crystal, symmetry, method, result
Hf6Ge2B, P-62m, r2SCAN, V_zz at the Ge nucleus 4.66 ×10²¹ V/m²; Ge-site field-gradient asymmetry parameter 0.00; Ge quadrupolar coupling magnitude 22.1 MHz; highest-frequency Ge NQR line 3.68 MHz; V_zz at the B nucleus -0.99 ×10²¹ V/m²; B-site field-gradient asymmetry parameter 0.00
MnGe, P213, r2SCAN, V_zz at the Mn nucleus 1.43 ×10²¹ V/m²; Mn-site field-gradient asymmetry parameter 0.48; Mn quadrupolar coupling magnitude 11.4 MHz; highest-frequency Mn NQR line 3.28 MHz; V_zz at the Ge nucleus -9.25 ×10²¹ V/m²; Ge-site field-gradient asymmetry parameter 0.27
CoMg14CaO16, Pmmm, r2SCAN+U, V_zz at the Ca nucleus -4.09 ×10²¹ V/m²; Ca-site field-gradient asymmetry parameter 0.02; Ca quadrupolar coupling magnitude 4.04 MHz; highest-frequency Ca NQR line 0.865 MHz; V_zz at the Co nucleus 10.3 ×10²¹ V/m²; Co-site field-gradient asymmetry parameter 0.57
silver(II) fluorosulfate (AgS2O6F2), P-1, r2SCAN+rVV10, V_zz at the Ag nucleus -16.3 ×10²¹ V/m²; Ag-site field-gradient asymmetry parameter 0.03; V_zz at the S nucleus 8.10 ×10²¹ V/m²; S-site field-gradient asymmetry parameter 0.32; S quadrupolar coupling magnitude 13.6 MHz; highest-frequency S NQR line 6.91 MHz
Zn3RuSc2, R-3m, r2SCAN, V_zz at the Sc nucleus 2.10 ×10²¹ V/m²; Sc-site field-gradient asymmetry parameter 0.00; Sc quadrupolar coupling magnitude 11.2 MHz; highest-frequency Sc NQR line 2.39 MHz; V_zz at the Ru nucleus -0.04 ×10²¹ V/m²; V_zz at the Zn nucleus -6.31 ×10²¹ V/m²
In5Ru2La4, P2/m, r2SCAN, V_zz at the Ru nucleus 10.2 ×10²¹ V/m²; Ru-site field-gradient asymmetry parameter 0.91; Ru quadrupolar coupling magnitude 113 MHz; highest-frequency Ru NQR line 30.4 MHz
YSr2LiTe4, P2/m, r2SCAN+rVV10, V_zz at the Li nucleus 0.024 ×10²¹ V/m²; Li-site field-gradient asymmetry parameter 0.25; Li quadrupolar coupling magnitude 0.023 MHz; highest-frequency Li NQR line 0.012 MHz; V_zz at the Y nucleus -3.68 ×10²¹ V/m²; Y-site field-gradient asymmetry parameter 0.17
C12H24MgO2, P-1, r2SCAN+rVV10, V_zz at the Mg nucleus -5.45 ×10²¹ V/m²; Mg-site field-gradient asymmetry parameter 0.44; Mg quadrupolar coupling magnitude 26.2 MHz; highest-frequency Mg NQR line 7.59 MHz